The (0001) surface plane of Mg₃P₂ (magnesium phosphide) (P3̄m1, No. 164) (13.0 Å film) was studied in PET-OMAD-S (machine-learned potential), where its surface energy per unit area equals 0.73 J/m².

Within vdW-DF-cx, the (100) surface of NaZnAs (P4/nmm) (8.2 Å film) (remark: doubtful: it includes the strain energy of another functional's geometry) is found to have a surface energy per unit area of 0.74 J/m².

The (1 0 0) surface plane of Pd₂PtCo₃O₆ (palladium platinum cobalt oxide) (C2/m, No. 12) (12.7 Å film) was studied in DFT-LDA, where its surface energy per unit area equals 2.47 J/m².

The (11-20) surface of IrCu (P-6m2) (8.0 Å film) was studied in DFT-LDA (remark: doubtful: it includes the strain energy of another functional's geometry), where its surface energy per unit area equals 2.66 J/m².

Within GGA-PBEsol, a H₂Cd₂O₂BrCl(112̄0) slab (P3m1, No. 156) (9.2 Å film) is found to have a surface energy per unit area of 0.35 J/m².

an intermetallic GaAl₂(0 0 1) slab (C2/m, No. 12) (18.8 Å film) was studied in revPBE+D3(BJ) (remark: doubtful: it includes the strain energy of another functional's geometry), where its surface energy per unit area equals 1.30 J/m².

Within GGA-PBE, an InTe-II(1 1 0) slab (6.7 Å film) is found to have a surface energy per unit area of 0.31 J/m².

Within PET-OMAD-S (machine-learned potential), the (0 0 1) surface plane of VSi₂ (vanadium silicide) (Fddd, No. 70) (10.4 Å film) is found to have a surface energy per unit area of 2.18 J/m².

a Pb₄CdSTe₄(112̄0) slab (R3m, No. 160) (8.8 Å film) was studied in DFT-LDA (remark: doubtful: it includes the strain energy of another functional's geometry), where its surface energy per unit area equals 0.37 J/m².

a D019 MoCo₃(0001) slab (P6₃/mmc, No. 194) (6.1 Å film) was studied in GGA-PBE, where its surface energy per unit area equals 2.61 J/m².

Within MACE-MPA-0 (machine-learned potential), a half-Heusler NiMnSb(1 1 0) slab (6.3 Å film) is found to have a surface energy per unit area of 1.11 J/m².

Within GGA-PBEsol, the (001) surface of CoNiAs2 (Pnnm) (7.2 Å film) (remark: doubtful: it includes the strain energy of another functional's geometry) is found to have a surface energy per unit area of 1.29 J/m².